{"compound": "ZnO in the wurtzite structure with 4.17% of its O atoms removed without charge compensation", "system": "Zn48O46 supercell, cell shape and volume relaxed to zero stress", "method": "DFT-PBEsol", "remark": "not checked against measurements", "low-frequency dielectric constant for E ⊥ c, clamped cell": 10.22, "static dielectric tensor component ε33 at fixed strain": 10.97}
{"compound": "wurtzite-structure Al0.67Sc0.33N with 6.25% anion-site occupancy by oxygen and 2.08% charge-compensating metal-site vacancies", "system": "relaxed lattice parameters and positions (zero stress), one Al31Sc16N45O3 SQS, no configurational averaging", "method": "DFT (LDA)", "low-frequency dielectric constant for E ⊥ c, clamped cell": 9.59, "static dielectric tensor component ε33 at fixed strain": 13.41}
{"compound": "Si-doped wurtzite AlN with Si on 6.25% of cation sites and charge-compensating vacancies on 2.08% of cation sites", "system": "(0001) film, 0% biaxial strain, one Al44Si3N48 SQS", "method": "r²SCAN+rVV10", "remark": "not checked against measurements", "low-frequency dielectric constant for E ⊥ c, clamped cell": 7.92, "static dielectric tensor component ε33 at fixed strain": 9.31}
{"compound": "wurtzite GaN alloyed with Mg and Zr at 8.33% and 8.33% of the cation sites, respectively", "system": "relaxed lattice parameters and positions (zero stress), one Ga40Mg4Zr4N48 SQS, no configurational averaging", "method": "DFT-PBEsol", "remark": "not checked against measurements", "low-frequency dielectric constant for E ⊥ c, clamped cell": 10.77, "static dielectric tensor component ε33 at fixed strain": 13.15}
{"compound": "wurtzite AlN containing 8.33 at.% lutetium relative to total cations", "system": "(0001) film, -2% biaxial strain, one Al44Lu4N48 SQS", "method": "DFT-r2SCAN", "remark": "not checked against measurements", "low-frequency dielectric constant for E ⊥ c, clamped cell": 7.94, "static dielectric tensor component ε33 at fixed strain": 9.47}
{"compound": "wurtzite AlN alloyed with Ga and Y at 12.5% and 12.5% of the cation sites, respectively", "system": "relaxed lattice parameters and positions (zero stress), one Al36Ga6Y6N48 SQS, no configurational averaging", "method": "r²SCAN+rVV10", "low-frequency dielectric constant for E ⊥ c, clamped cell": 9.09, "static dielectric tensor component ε33 at fixed strain": 10.86}
{"compound": "wurtzite GaN alloyed with Ca and Sn at 16.7% and 16.7% of the cation sites, respectively", "system": "relaxed lattice parameters and positions (zero stress), one Ga32Ca8Sn8N48 SQS, no configurational averaging", "method": "DFT-HSE06", "remark": "not checked against measurements", "low-frequency dielectric constant for E ⊥ c, clamped cell": 10.52, "static dielectric tensor component ε33 at fixed strain": 11.99}
{"compound": "wurtzite-structure AlN with 6.25% anion-site occupancy by oxygen and 2.08% charge-compensating metal-site vacancies", "system": "film orientation: (0001), biaxial strain: -3%, cell: Al47N45O3", "method": "DFT-r2SCAN", "remark": "not checked against measurements", "low-frequency dielectric constant for E ⊥ c, clamped cell": 7.20, "static dielectric tensor component ε33 at fixed strain": 8.65}